First-principles data

Calculations on C on Si's site next to Cl on C's site in 4H-SiC (P63mc) (4H polytype, charge 0, spin 1/2, on the hexagonal site of C and the quasi-cubic site of Si, about Cs symmetry, nucleus: Si with 4 C at 1.88 to 1.89 Å, 2.65 Å from the atom with the most spin) with hybrid DFT (HSE06) (remark: the isotropic part lacks core polarization) yield a Fermi-contact hyperfine coupling a for silicon-29 of -23.4 MHz and an anisotropic ²⁹Si hyperfine constant b (A∥ = a + 2b) of -1.14 MHz. With DD-PBE0 on HSE06 geometries, we obtain for a S–Pt defect pair (SSi–PtSi) in c-Si (charge 0, spin 1, about C3v symmetry, nucleus: Si with 1 Pt at 2.32 Å and 3 Si at 2.34 to 2.36 Å, 2.32 Å from the atom with the most spin, mean of 3 alike) (remark: the ground state is unsure; sensitive to the k-mesh; rough, as it's sensitive to the k-mesh; the isotropic part lacks core polarization) a Fermi-contact hyperfine coupling a for silicon-29 of -53.5 MHz and an anisotropic ²⁹Si hyperfine constant b (A∥ = a + 2b) of -9.00 MHz. Calculations on a Ge–Ga defect pair (GeSi–GaSi) in α-quartz SiO2 (P3221) (charge 0, spin 1/2, about C1 symmetry, nucleus: Si with 4 O at 1.59 to 1.62 Å, 3.52 Å from the atom with the most spin) with PBEsol on HSE06 geometries (remark: HSE06, which gave the structure, may spread the hole too far; the isotropic part lacks core polarization) yield a Fermi-contact hyperfine coupling a for silicon-29 of 3.60 MHz and an anisotropic ²⁹Si hyperfine constant b (A∥ = a + 2b) of -0.25 MHz. With PBEsol on HSE06 geometries, we obtain for a Re-for-Si substitution (ReSi) in beta-Si3N4 (charge 0, spin 1/2, about Cs symmetry, nucleus: Si with 4 N at 1.71 to 1.75 Å, 2.98 Å from the atom with the most spin, mean of 2 alike) (remark: the isotropic part lacks core polarization) a Fermi-contact hyperfine coupling a for silicon-29 of -3.81 MHz and an anisotropic ²⁹Si hyperfine constant b (A∥ = a + 2b) of -1.08 MHz. With PBEsol on HSE06 geometries, we obtain for a N–F defect pair (NO–FO) in sinoite (Si2N2O) (charge +1, spin 1/2, about Cs symmetry, nucleus: Si with 4 N at 1.70 to 1.74 Å, 1.7 Å from the atom with the most spin, mean of 2 alike) (remark: the isotropic part lacks core polarization) a Fermi-contact hyperfine coupling a for silicon-29 of 26.1 MHz and an anisotropic ²⁹Si hyperfine constant b (A∥ = a + 2b) of -1.02 MHz.